{"compound": "Ca3SbBr3", "space_group": "Pm-3m", "method": "PBEsol", "direction-averaged hole mass m_h (harmonic mean) [m_0]": 0.305, "shear modulus (VRH average) [GPa]": 20.71, "Hill-averaged Young's modulus [GPa]": 51.38, "C11 [GPa]": 79.42, "C12 [GPa]": 9.81, "C44 [GPa]": 14.42}
{"compound": "AuSnAs(100) slab", "space_group": "C2", "system": "film 6.7 angstroms in thickness", "method": "HISS", "work function [eV]": 4.57}
{"compound": "reidite (ZrSiO₄)", "system": "bromine at the oxygen position (BrO), 1/16 substitution", "method": "r²SCAN", "substitutional energy [eV]": 7.90}
{"compound": "Ti₂O₃", "space_group": "Immm", "system": "zirconium at the titanium position (ZrTi), doped with 25% zirconium", "method": "GFN1-xTB (tight binding)", "density of states within about 0.4 eV of the Fermi energy [states/eV per atom]": 1.296}
{"compound": "palmierite-type Sr₃V₂O₈", "system": "rhodium at the strontium position (Rh_Sr) (10-fold site), 1/6 substitution", "method": "r²SCAN", "remark": "doubtful", "theoretical largest energy gap near the Fermi level [eV]": 1.277, "experimental value": "undoped Sr3V2O8 (rhombohedral, R-3m): optical gap = 3.85 eV (fundamental absorption boundary, optical absorption)"}
{"compound": "YPSe₄", "space_group": "P1̄", "system": "chlorine at the selenium position (ClSe) (site 1 of 4), 1/16 substitution", "method": "BEEF-vdW", "theoretical largest energy gap near the Fermi level [eV]": 0.463, "theoretical electronic gap between occupied and empty levels [eV]": 0.463}
{"compound": "yavapaiite-type BaHfP₂O₈", "system": "sulfur at the oxygen position (SO) (site 3 of 3), 1/32 substitution", "method": "r²SCAN+rVV10", "theoretical largest energy gap near the Fermi level [eV]": 4.815, "theoretical electronic gap between occupied and empty levels [eV]": 4.815}
{"compound": "BaNiGe", "space_group": "Pnma", "system": "(100) surface, 5.9 Å film", "method": "r²SCAN", "E_surf [J m-2]": 0.62}
{"compound": "Cu₂ZnAsS₄", "space_group": "I4̄2m", "system": "phosphorus at the sulfur position (PS), 1/16 substitution", "method": "r²SCAN", "unit-cell parameter a [angstrom]": 5.355, "lattice parameter c [angstrom]": 10.69, "avg. dopant–NN distance (4 neighbors) [angstrom]": 2.264, "relative change in mean atomic volume [%]": -0.700}
{"compound": "LaYAl2", "space_group": "Fm-3m", "method": "BEEF-vdW", "density of states within about 0.4 eV of the Fermi energy [states/eV per atom]": 0.480}
{"compound": "InGa3P2As2", "space_group": "P3m1", "system": "neutral Ga-on-In antisite, 32-atom cell, from the pure elements", "method": "HSE06", "remark": "doubtful: it includes the strain energy of another functional's geometry", "defect formation energy [eV]": -0.41}
{"compound": "Bi₄As₂S₃", "space_group": "P3̄m1", "system": "selenium at the arsenic position (SeAs), 1/8 substitution", "method": "r²SCAN+D3(BJ)", "unit-cell parameter a [angstrom]": 4.136, "lattice parameter c [angstrom]": 16.07, "avg. dopant–NN distance (6 neighbors) [angstrom]": 3.038, "relative change in mean atomic volume [%]": 0.700}